{"formula": "Ti₅Ru₂O₂", "sg": "I4/mmm, tetragonal", "xc": "r2SCAN meta-GGA", "density [g/cm³]": 6.97, "cohesive energy [eV/atom]": 6.26, "states at Fermi level [per eV per atom]": 0.217}
{"formula": "NaMgAl₆Te₁₀", "sg": "P1, triclinic", "xc": "r²SCAN+rVV10", "net magnetic moment [μB/atom]": 0.00}
{"formula": "Rb₃Bi₂(PO₄)₃", "sg": "C2/c, monoclinic", "xc": "r2SCAN meta-GGA", "shear modulus [GPa]": 27, "Young's modulus [GPa]": 69}
{"formula": "LiBaTeF(112) surface", "sg": "P4/nmm, tetragonal", "xc": "r2SCAN meta-GGA", "surface energy [J/m2]": 0.51}
{"formula": "YRhMoO₆", "sg": "P3̄1c, trigonal", "xc": "r2SCAN meta-GGA", "volume [Å³/atom]": 12.4}
{"formula": "V₂AsSe", "sg": "P2₁/m, monoclinic", "xc": "DFT (PBEsol)", "volume [Å³/atom]": 14.9}
{"formula": "Cd(OH)Cl", "sg": "P3̄m1, trigonal", "xc": "r²SCAN+rVV10", "density-of-states mass of the electrons [mₑ]": 0.39, "density-of-states mass of the holes [mₑ]": 5.38, "electrons' least distance to the next band, among the states near their edge [eV]": 2.14, "electron mass in the lightest direction [mₑ]": 0.36, "electron mass in the heaviest direction [mₑ]": 0.49, "distance from the electrons' edge to the other spin's [eV]": 0.00}
{"formula": "Ru₃Si₄(114) surface", "sg": "I4₁22, tetragonal", "xc": "r2SCAN meta-GGA", "remark": "perhaps lowered by a distortion", "surface energy [J/m2]": 1.28}
{"formula": "CaLaAl₃O₇", "sg": "P2₁, monoclinic", "xc": "r2SCAN meta-GGA", "net magnetic moment [μB/atom]": 0.00}
{"formula": "YCF", "sg": "C2/m, monoclinic", "xc": "r2SCAN meta-GGA", "net magnetic moment [μB/atom]": 0.00}
{"formula": "MgBe4Se2S3", "sg": "Imm2", "xc": "derived from a search for surface states (r²SCAN+rVV10)", "remark": "may differ on a face or cut of like energy", "share of the crystal's semilocal gap that the face keeps [%]": 97}
{"formula": "PtRuP8F24", "sg": "Amm2", "case": "(102) surface", "xc": "r²SCAN+rVV10", "remark": "perhaps lowered by a distortion", "surface energy [J/m2]": 0.11}